Relaxed structures from a DFT study of interstitial H near the interface of pseudomorphic Si on Si0.75Ge0.25(001)

They can include metastable forms and reference structures, such as a clean host or a free molecule. Learned potentials proposed many of the starting structures, and made any amorphous part.

A periodic cell (Ge30HSi210, charge -1), relaxed in r2SCAN:
241
Lattice="12.287 0 0 0 12.287 0 0 0 32.6992" pbc="T T T"
Si 7.983 0.613 0.699
Si 11.667 1.88 0.702
Si 3.063 3.071 0.721
Si 6.741 4.338 0.704
Ge 10.437 5.534 0.723
Si 1.843 6.755 0.716
Si 5.518 8.008 0.717
Ge 9.202 9.227 0.722
Ge 0.631 10.413 0.698
Si 4.3 11.684 0.729
Ge 0.01 0.033 2.086
Si 3.687 1.236 2.083
Ge 7.374 2.473 2.083
Si 11.067 3.675 2.105
Si 2.426 4.904 2.061
Si 6.161 6.175 2.057
Si 9.838 7.384 2.118
Si 1.239 8.566 2.107
Si 4.899 9.837 2.087
Si 8.548 11.086 2.086
Si 0.607 4.32 3.449
Ge 4.287 5.553 3.428
Si 7.984 6.779 3.428
Si 1.877 0.621 3.458
Si 5.518 1.818 3.45
Si 9.246 3.063 3.465
Si 11.686 7.973 3.465
Si 3.066 9.225 3.456
Si 6.732 10.453 3.45
Ge 10.401 11.68 3.485
Si 6.144 0.007 4.819
Ge 1.219 2.461 4.848
Ge 8.611 4.927 4.833
Si 0.004 6.138 4.835
Si 3.645 7.391 4.821
Si 7.363 8.6 4.773
Si 11.074 9.804 4.808
Si 2.488 11.079 4.803
Si 9.81 1.259 4.872
Ge 4.914 3.663 4.855
Si 7.962 0.647 6.192
Si 11.642 1.844 6.24
Si 6.769 4.292 6.232
Si 10.479 5.516 6.221
Si 1.84 6.745 6.194
Ge 5.531 7.957 6.175
Ge 9.221 9.166 6.173
Ge 0.626 10.463 6.191
Si 4.302 11.723 6.17
Si 3.06 3.078 6.252
Si 1.222 8.576 7.542
Si 0.001 0.027 7.6
Si 3.692 1.235 7.577
Si 7.373 2.461 7.578
Si 11.061 3.684 7.598
Si 2.454 4.921 7.582
Si 6.139 6.107 7.584
Si 9.814 7.315 7.577
Ge 4.929 9.875 7.558
Ge 8.619 11.078 7.573
Si 1.854 0.631 8.937
Si 5.531 1.867 8.928
Si 9.213 3.056 8.945
Si 0.623 4.301 8.949
Si 4.304 5.491 8.937
Si 7.981 6.706 8.922
Ge 3.037 9.224 8.948
Si 6.776 10.446 8.948
Ge 11.666 7.983 8.95
Si 10.476 11.679 8.971
Ge 6.177 0.021 10.313
Si 9.827 1.219 10.305
Si 1.27 2.469 10.295
Si 4.916 3.674 10.32
Si 8.57 4.884 10.294
Si 0.03 6.126 10.322
Ge 3.696 7.331 10.346
Ge 7.385 8.576 10.313
Si 11.058 9.847 10.347
Si 2.404 11.082 10.311
Si 8.03 0.625 11.713
Ge 11.706 1.803 11.669
Si 3.079 3.075 11.687
Si 6.756 4.288 11.681
Ge 10.422 5.55 11.663
Si 1.831 6.727 11.72
Si 5.553 7.939 11.721
Si 9.226 9.235 11.703
Si 0.618 10.428 11.694
Ge 4.266 11.678 11.689
Si 7.397 2.466 13.041
Si 1.256 8.594 13.042
Si 3.652 1.242 13.064
Ge 11.068 3.68 13.089
Si 2.476 4.901 13.068
Si 6.157 6.11 13.073
Si 9.793 7.395 13.056
Ge 4.93 9.793 13.099
Si 8.611 11.059 13.064
Si 0.016 12.235 13.077
Si 1.851 0.565 14.422
Ge 5.536 1.833 14.431
Si 9.191 3.085 14.437
Si 0.66 4.285 14.429
Si 4.311 5.517 14.434
Si 7.987 6.753 14.431
Ge 11.667 8.007 14.416
Si 10.454 11.644 14.417
Si 3.055 9.179 14.46
Si 6.8 10.441 14.457
Ge 9.811 1.209 15.796
Ge 1.247 2.423 15.81
Si 4.927 3.701 15.815
Si 8.609 4.918 15.792
Ge 0.026 6.115 15.823
Si 3.7 7.35 15.804
Si 7.389 8.591 15.801
Si 11.053 9.847 15.82
Si 2.46 11.031 15.799
Si 6.147 12.251 15.822
Si 6.784 4.292 17.146
Si 7.96 0.585 17.191
Si 11.666 1.814 17.184
Si 3.111 3.065 17.179
Si 10.429 5.503 17.178
Si 1.889 6.748 17.189
Si 5.544 7.978 17.152
Si 9.223 9.202 17.167
Si 0.618 10.438 17.163
Si 4.298 11.649 17.16
Si 3.698 1.211 18.523
Si 7.374 2.449 18.517
Si 11.046 3.653 18.511
Si 2.475 4.896 18.529
Si 6.178 6.128 18.492
Si 9.841 7.361 18.523
Si 1.241 8.595 18.52
Si 4.919 9.812 18.517
Si 8.599 11.036 18.531
Si 0.002 12.267 18.532
Si 0.613 4.26 19.844
Si 4.344 5.499 19.843
Si 1.847 0.601 19.876
Si 5.54 1.828 19.877
Si 9.211 3.059 19.879
Si 7.998 6.751 19.873
Si 11.687 7.983 19.874
Si 3.075 9.208 19.876
Si 6.755 10.427 19.88
Si 10.445 11.659 19.882
Si 9.827 1.221 21.233
Si 1.231 2.442 21.225
Si 4.925 3.671 21.227
Si 8.608 4.909 21.227
Si 12.261 6.087 21.168
Si 3.754 7.343 21.164
Si 7.372 8.589 21.234
Si 11.057 9.817 21.233
Si 2.466 11.048 21.232
Si 6.151 12.272 21.23
Si 1.969 6.416 22.326
Si 7.986 0.61 22.587
Si 11.662 1.873 22.579
Si 3.087 3.022 22.573
Si 6.767 4.291 22.58
Si 10.444 5.542 22.586
Si 5.533 7.973 22.59
Si 9.21 9.222 22.587
Si 0.584 10.533 22.574
Si 4.311 11.652 22.581
H 1.537 7.683 23.261
Si 12.27 0.051 23.944
Si 3.696 1.199 23.937
Si 7.375 2.453 23.934
Si 11.049 3.708 23.936
Si 2.487 4.827 23.942
Si 6.147 6.133 23.935
Si 9.824 7.382 23.932
Si 4.915 9.818 23.93
Si 8.594 11.064 23.944
Si 1.101 8.951 24.197
Si 1.84 0.631 25.292
Si 5.53 1.843 25.286
Si 9.211 3.081 25.288
Si 0.608 4.314 25.286
Si 4.3 5.535 25.284
Si 7.985 6.764 25.289
Si 6.748 10.448 25.291
Si 10.437 11.687 25.296
Si 11.604 8.017 25.356
Si 3.099 9.276 25.35
Si 6.138 0.006 26.645
Si 9.822 1.242 26.647
Si 1.229 2.474 26.64
Si 4.911 3.691 26.635
Si 8.596 4.92 26.64
Si 12.285 6.153 26.643
Si 3.675 7.375 26.634
Si 7.363 8.608 26.643
Si 11.025 9.862 26.681
Si 2.46 11.103 26.675
Si 7.976 0.627 27.997
Si 11.672 1.857 27.994
Si 3.071 3.09 27.993
Si 6.75 4.309 27.992
Si 10.437 5.537 27.992
Si 1.837 6.774 27.994
Si 5.519 7.995 27.986
Si 9.183 9.241 28.022
Si 0.609 10.462 28
Si 4.303 11.707 28.022
Si 7.36 2.468 29.349
Si 2.455 4.932 29.343
Si 6.128 6.152 29.341
Si 9.816 7.38 29.342
Si 1.225 8.619 29.349
Si 4.91 9.838 29.341
Si -0.001 0.016 29.351
Si 3.685 1.261 29.366
Si 11.053 3.699 29.352
Si 8.577 11.082 29.367
Si 1.841 0.63 30.705
Si 5.523 1.865 30.718
Si 9.205 3.079 30.697
Si 0.617 4.315 30.697
Si 4.291 5.543 30.705
Si 7.969 6.768 30.689
Si 11.664 7.992 30.684
Si 3.075 9.222 30.698
Si 6.737 10.46 30.707
Si 10.439 11.693 30.696
Si 8.569 4.922 32.036
Si 0.014 6.164 32.041
Si 7.337 8.604 32.041
Si 11.05 9.835 32.017
Si 2.49 11.074 32.038
Si 6.131 0.011 32.064
Si 9.826 1.241 32.058
Si 1.227 2.473 32.054
Si 4.9 3.705 32.069
Si 3.68 7.383 32.064

A periodic cell (Ge30HSi210, charge +1), relaxed in r2SCAN:
241
Lattice="12.287 0 0 0 12.287 0 0 0 32.6992" pbc="T T T"
Si 7.987 0.608 0.702
Si 11.669 1.875 0.707
Si 3.066 3.066 0.726
Si 6.743 4.331 0.705
Ge 10.439 5.529 0.727
Si 1.846 6.751 0.722
Si 5.521 8.002 0.72
Ge 9.205 9.223 0.727
Ge 0.633 10.409 0.705
Si 4.307 11.677 0.73
Ge 0.012 0.029 2.091
Si 3.691 1.231 2.084
Ge 7.376 2.469 2.086
Si 11.069 3.671 2.108
Si 2.429 4.9 2.065
Si 6.162 6.169 2.06
Si 9.841 7.38 2.122
Si 1.242 8.563 2.11
Si 4.903 9.832 2.09
Si 8.552 11.083 2.091
Ge 4.289 5.549 3.432
Si 7.985 6.775 3.43
Si 1.88 0.617 3.46
Si 5.52 1.816 3.454
Si 9.247 3.06 3.468
Si 0.608 4.317 3.451
Si 11.688 7.97 3.467
Si 3.069 9.222 3.458
Si 6.734 10.45 3.454
Ge 10.403 11.676 3.489
Si 6.145 0.004 4.82
Ge 1.221 2.459 4.849
Ge 8.612 4.924 4.834
Si 0.005 6.135 4.837
Si 3.647 7.388 4.823
Si 7.364 8.597 4.773
Si 11.075 9.801 4.81
Si 2.489 11.076 4.806
Si 9.811 1.256 4.873
Ge 4.915 3.661 4.857
Si 7.962 0.646 6.192
Si 11.643 1.842 6.239
Si 6.77 4.291 6.232
Si 10.479 5.515 6.221
Si 1.841 6.744 6.194
Ge 5.532 7.957 6.175
Ge 9.221 9.165 6.173
Ge 0.626 10.462 6.192
Si 4.302 11.721 6.171
Si 3.059 3.076 6.253
Si 1.221 8.576 7.542
Si 0 0.026 7.6
Si 3.691 1.235 7.578
Si 7.372 2.461 7.579
Si 11.061 3.683 7.596
Si 2.453 4.92 7.582
Si 6.138 6.107 7.583
Si 9.814 7.315 7.577
Ge 4.928 9.874 7.558
Ge 8.618 11.077 7.572
Si 1.852 0.632 8.936
Si 5.529 1.868 8.927
Si 9.212 3.056 8.944
Si 0.621 4.302 8.948
Si 4.303 5.492 8.935
Si 7.98 6.708 8.921
Ge 11.665 7.985 8.948
Ge 3.036 9.225 8.946
Si 6.774 10.448 8.947
Si 10.473 11.68 8.969
Ge 6.175 0.023 10.311
Si 9.824 1.22 10.303
Si 1.266 2.471 10.294
Si 4.914 3.675 10.318
Si 8.567 4.886 10.29
Si 0.027 6.129 10.32
Ge 3.694 7.333 10.342
Ge 7.383 8.579 10.311
Si 11.056 9.848 10.344
Si 2.402 11.084 10.309
Si 8.027 0.628 11.71
Ge 11.7 1.808 11.667
Si 3.075 3.077 11.683
Si 6.752 4.291 11.677
Ge 10.419 5.554 11.659
Si 1.828 6.73 11.716
Si 5.551 7.942 11.716
Si 9.224 9.239 11.7
Si 0.615 10.432 11.691
Ge 4.263 11.681 11.684
Si 7.393 2.47 13.039
Si 1.252 8.598 13.037
Si 3.649 1.245 13.059
Ge 11.062 3.686 13.085
Si 2.472 4.904 13.062
Si 6.154 6.114 13.07
Si 9.79 7.399 13.052
Ge 4.927 9.797 13.093
Si 8.61 11.065 13.063
Si 0.012 12.241 13.073
Si 1.848 0.57 14.416
Ge 5.531 1.838 14.425
Si 9.184 3.092 14.435
Si 0.654 4.289 14.422
Si 4.306 5.521 14.427
Si 7.981 6.759 14.428
Ge 11.663 8.012 14.41
Si 10.451 11.652 14.415
Si 3.051 9.184 14.451
Si 6.795 10.448 14.451
Ge 9.809 1.22 15.794
Ge 1.242 2.43 15.803
Si 4.923 3.706 15.808
Si 8.599 4.926 15.792
Ge 0.02 6.121 15.816
Si 3.696 7.356 15.795
Si 7.383 8.597 15.794
Si 11.049 9.853 15.812
Si 2.458 11.037 15.791
Si 6.145 12.258 15.813
Si 6.77 4.3 17.148
Si 5.537 7.985 17.145
Si 7.958 0.592 17.183
Si 11.665 1.827 17.183
Si 3.108 3.067 17.171
Si 10.425 5.511 17.173
Si 1.883 6.754 17.18
Si 9.217 9.209 17.159
Si 0.614 10.447 17.152
Si 4.294 11.655 17.151
Si 3.699 1.215 18.514
Si 7.37 2.455 18.513
Si 11.04 3.665 18.513
Si 2.473 4.901 18.516
Si 6.167 6.142 18.494
Si 9.831 7.368 18.516
Si 1.237 8.602 18.504
Si 4.917 9.821 18.511
Si 8.595 11.042 18.524
Si 0 12.274 18.523
Si 0.616 4.261 19.838
Si 4.336 5.497 19.842
Si 1.848 0.604 19.863
Si 5.537 1.83 19.869
Si 9.209 3.061 19.876
Si 7.99 6.758 19.873
Si 11.682 7.991 19.857
Si 3.067 9.217 19.862
Si 6.753 10.434 19.874
Si 10.441 11.664 19.871
Si 9.825 1.22 21.227
Si 1.23 2.441 21.221
Si 4.931 3.671 21.224
Si 8.599 4.912 21.224
Si 12.242 6.101 21.167
Si 3.753 7.364 21.167
Si 7.369 8.597 21.228
Si 11.045 9.82 21.227
Si 2.474 11.059 21.227
Si 6.152 12.28 21.225
Si 1.949 6.444 22.348
Si 7.987 0.611 22.584
Si 11.662 1.863 22.573
Si 3.09 3.025 22.564
Si 6.764 4.292 22.583
Si 10.437 5.528 22.587
Si 5.538 7.976 22.595
Si 9.205 9.222 22.585
Si 0.586 10.528 22.556
Si 4.312 11.669 22.58
H 1.544 7.678 23.267
Si 3.697 1.209 23.943
Si 7.375 2.453 23.937
Si 11.049 3.691 23.938
Si 6.153 6.134 23.936
Si 9.819 7.381 23.927
Si 4.922 9.833 23.929
Si 8.597 11.063 23.942
Si 12.269 0.049 23.953
Si 2.486 4.832 23.959
Si 1.123 8.919 24.171
Si 1.842 0.634 25.295
Si 5.532 1.846 25.291
Si 9.21 3.074 25.293
Si 0.601 4.305 25.29
Si 4.312 5.534 25.29
Si 7.988 6.758 25.295
Si 6.757 10.447 25.295
Si 10.432 11.688 25.299
Si 11.606 7.999 25.352
Si 3.118 9.265 25.352
Si 6.141 0.006 26.647
Si 4.915 3.688 26.646
Si 8.598 4.915 26.646
Si 7.371 8.604 26.644
Si 9.825 1.241 26.656
Si 1.228 2.473 26.654
Si 0.006 6.147 26.657
Si 3.679 7.369 26.651
Si 11.032 9.866 26.683
Si 2.457 11.105 26.682
Si 7.979 0.621 28.002
Si 11.672 1.854 28.004
Si 3.074 3.084 28.001
Si 6.754 4.304 28
Si 10.438 5.529 27.999
Si 1.842 6.768 28.008
Si 5.529 7.988 27.993
Si 9.194 9.227 28.019
Si 0.612 10.457 28.014
Si 4.309 11.696 28.02
Si 6.134 6.145 29.349
Si 9.823 7.373 29.349
Si 4.915 9.831 29.345
Si 0.001 0.015 29.359
Si 3.686 1.249 29.366
Si 7.364 2.462 29.355
Si 11.057 3.694 29.361
Si 2.459 4.924 29.355
Si 1.23 8.612 29.357
Si 8.59 11.074 29.364
Si 1.845 0.624 30.711
Si 5.526 1.855 30.721
Si 9.207 3.074 30.704
Si 0.62 4.31 30.705
Si 4.296 5.537 30.712
Si 7.974 6.762 30.696
Si 11.668 7.987 30.693
Si 3.081 9.217 30.704
Si 6.747 10.451 30.707
Si 10.444 11.687 30.703
Si 8.573 4.916 32.041
Si 0.018 6.159 32.049
Si 7.343 8.598 32.046
Si 11.053 9.832 32.026
Si 2.494 11.068 32.045
Si 6.139 0.003 32.065
Si 9.83 1.236 32.064
Si 1.23 2.467 32.061
Si 4.902 3.696 32.071
Si 3.683 7.378 32.07

A periodic cell (Ge30HSi210, net moment 1 μB), relaxed in r2SCAN:
241
Lattice="12.287 0 0 0 12.287 0 0 0 32.6992" pbc="T T T"
Si 7.99 0.593 0.703
Si 11.675 1.86 0.705
Si 3.071 3.052 0.722
Si 6.747 4.317 0.702
Ge 10.448 5.516 0.729
Si 1.851 6.739 0.718
Si 5.525 7.992 0.717
Ge 9.209 9.212 0.725
Ge 0.638 10.398 0.7
Si 4.313 11.665 0.724
Ge 0.017 0.017 2.09
Si 3.697 1.219 2.082
Ge 7.382 2.458 2.085
Si 11.076 3.658 2.108
Si 2.434 4.889 2.062
Si 6.166 6.158 2.056
Si 9.844 7.369 2.12
Si 1.245 8.552 2.108
Si 4.906 9.822 2.088
Si 8.554 11.07 2.091
Ge 4.291 5.543 3.429
Si 7.987 6.768 3.428
Si 1.884 0.61 3.458
Si 5.523 1.809 3.452
Si 9.251 3.053 3.467
Si 0.613 4.309 3.451
Si 11.691 7.964 3.466
Si 3.071 9.216 3.456
Si 6.735 10.443 3.454
Ge 10.406 11.67 3.488
Ge 1.225 2.453 4.849
Ge 8.614 4.919 4.833
Si 0.007 6.13 4.836
Si 3.648 7.383 4.821
Si 7.365 8.591 4.773
Si 11.077 9.796 4.809
Si 2.491 11.071 4.806
Si 6.147 12.286 4.821
Si 9.813 1.251 4.873
Ge 4.917 3.656 4.856
Si 7.963 0.645 6.193
Si 11.644 1.841 6.239
Si 6.771 4.29 6.232
Si 10.48 5.514 6.22
Si 1.841 6.743 6.194
Ge 5.532 7.955 6.176
Ge 9.222 9.164 6.173
Ge 0.627 10.461 6.193
Si 4.303 11.72 6.172
Si 3.061 3.075 6.253
Si 1.222 8.577 7.543
Si 0.001 0.027 7.601
Si 3.691 1.235 7.579
Si 7.372 2.461 7.58
Si 11.06 3.684 7.597
Si 2.453 4.921 7.582
Si 6.139 6.107 7.584
Si 9.815 7.316 7.577
Ge 4.929 9.874 7.56
Ge 8.619 11.077 7.573
Si 1.85 0.636 8.939
Si 5.528 1.872 8.929
Si 9.211 3.061 8.945
Si 0.619 4.307 8.949
Si 4.302 5.497 8.936
Si 7.979 6.712 8.923
Ge 3.035 9.23 8.948
Si 6.774 10.453 8.949
Ge 11.664 7.99 8.95
Si 10.472 11.684 8.972
Ge 6.174 0.028 10.314
Si 9.822 1.226 10.306
Si 1.262 2.478 10.296
Si 4.911 3.681 10.319
Si 8.566 4.891 10.293
Si 0.025 6.135 10.322
Ge 3.693 7.338 10.344
Ge 7.384 8.586 10.312
Si 11.055 9.854 10.348
Si 2.401 11.089 10.312
Si 8.024 0.638 11.714
Ge 11.696 1.818 11.673
Si 3.07 3.088 11.683
Si 6.749 4.3 11.679
Ge 10.416 5.564 11.662
Si 1.825 6.741 11.718
Si 5.55 7.953 11.717
Si 9.223 9.248 11.705
Si 0.612 10.442 11.696
Ge 4.26 11.691 11.689
Si 7.388 2.481 13.042
Si 1.249 8.608 13.042
Si 3.641 1.259 13.06
Ge 11.056 3.698 13.092
Si 2.469 4.917 13.064
Si 6.153 6.127 13.069
Si 9.788 7.409 13.058
Ge 4.924 9.807 13.096
Si 8.607 11.076 13.069
Si 0.009 12.252 13.08
Si 1.843 0.587 14.423
Ge 5.519 1.858 14.425
Si 9.175 3.109 14.442
Si 0.65 4.306 14.426
Si 4.303 5.542 14.425
Si 7.977 6.771 14.433
Ge 11.66 8.025 14.417
Si 10.447 11.669 14.424
Si 3.047 9.198 14.456
Si 6.791 10.46 14.454
Ge 9.804 1.241 15.802
Ge 1.24 2.452 15.809
Si 4.919 3.732 15.806
Si 8.591 4.941 15.806
Ge 0.017 6.136 15.825
Si 3.691 7.372 15.801
Si 7.378 8.608 15.801
Si 11.044 9.868 15.82
Si 2.452 11.052 15.796
Si 6.13 12.275 15.807
Si 7.936 0.618 17.172
Si 11.661 1.857 17.192
Si 3.107 3.106 17.169
Si 6.756 4.325 17.164
Si 10.421 5.526 17.182
Si 1.879 6.773 17.191
Si 5.53 8 17.154
Si 9.21 9.223 17.164
Si 0.609 10.464 17.158
Si 4.288 11.672 17.156
Si 12.282 0.012 18.519
Si 3.704 1.254 18.494
Si 7.361 2.473 18.517
Si 11.049 3.695 18.539
Si 2.468 4.927 18.537
Si 6.143 6.162 18.52
Si 9.829 7.382 18.524
Si 1.231 8.62 18.516
Si 4.906 9.834 18.519
Si 8.565 11.069 18.503
Si 1.853 0.659 19.834
Si 10.408 11.699 19.837
Si 5.529 1.849 19.876
Si 9.202 3.079 19.878
Si 0.615 4.317 19.878
Si 4.309 5.537 19.885
Si 7.985 6.77 19.877
Si 11.681 7.996 19.87
Si 3.065 9.221 19.878
Si 6.746 10.445 19.877
Si 6.14 0.002 21.229
Si 9.819 1.238 21.225
Si 1.229 2.471 21.225
Si 4.918 3.687 21.233
Si 8.594 4.925 21.229
Si 12.284 6.155 21.233
Si 3.691 7.38 21.236
Si 7.371 8.606 21.234
Si 10.997 9.857 21.165
Si 2.491 11.119 21.167
Si 0.498 10.792 22.33
Si 7.982 0.617 22.582
Si 11.654 1.898 22.571
Si 3.084 3.038 22.581
Si 6.76 4.297 22.586
Si 10.435 5.55 22.579
Si 1.876 6.666 22.577
Si 5.536 7.976 22.589
Si 9.213 9.227 22.589
Si 4.304 11.662 22.589
H 0.923 9.523 23.26
Si 12.255 0.092 23.943
Si 3.696 1.208 23.938
Si 7.374 2.455 23.936
Si 11.047 3.719 23.937
Si 2.476 4.858 23.946
Si 6.149 6.133 23.942
Si 9.829 7.38 23.932
Si 4.92 9.815 23.932
Si 8.596 11.065 23.938
Si 1.347 8.253 24.188
Si 1.848 0.606 25.286
Si 5.534 1.831 25.289
Si 9.216 3.067 25.289
Si 0.615 4.287 25.293
Si 4.31 5.512 25.295
Si 7.995 6.749 25.291
Si 6.759 10.434 25.29
Si 10.442 11.667 25.288
Si 11.643 7.927 25.353
Si 3.135 9.185 25.353
Si 9.832 1.223 26.644
Si 1.23 2.445 26.644
Si 4.922 3.671 26.645
Si 8.602 4.902 26.647
Si 7.382 8.589 26.643
Si 11.07 9.826 26.643
Si 2.455 11.049 26.642
Si 6.144 12.276 26.641
Si 12.281 6.099 26.684
Si 3.72 7.338 26.679
Si 7.987 0.602 27.994
Si 11.676 1.831 28
Si 3.076 3.062 27.994
Si 6.761 4.284 28
Si 10.435 5.491 28.022
Si 1.851 6.744 28.005
Si 5.56 7.961 28.015
Si 9.224 9.206 27.993
Si 0.622 10.432 27.998
Si 4.301 11.663 27.994
Si 3.689 1.22 29.349
Si 9.83 7.356 29.345
Si 4.924 9.814 29.34
Si 8.606 11.049 29.347
Si 0.008 12.276 29.347
Si 7.373 2.44 29.352
Si 11.057 3.659 29.372
Si 2.465 4.903 29.353
Si 6.155 6.12 29.363
Si 1.238 8.59 29.351
Si 1.849 0.605 30.702
Si 5.529 1.833 30.708
Si 9.21 3.047 30.712
Si 0.625 4.29 30.705
Si 4.303 5.519 30.71
Si 7.99 6.745 30.703
Si 11.676 7.97 30.688
Si 3.088 9.201 30.697
Si 6.759 10.436 30.695
Si 10.451 11.668 30.695
Si 8.584 4.898 32.045
Si 0.024 6.143 32.046
Si 7.348 8.585 32.043
Si 11.059 9.815 32.021
Si 2.5 11.053 32.039
Si 9.835 1.212 32.066
Si 1.236 2.448 32.057
Si 4.908 3.676 32.065
Si 3.689 7.362 32.066
Si 6.147 12.274 32.057
